DFT results

With DFT-PBEsol, we obtain for hexagonal GaHfCu2 (space group No. 194) a B_0 of 150 GPa.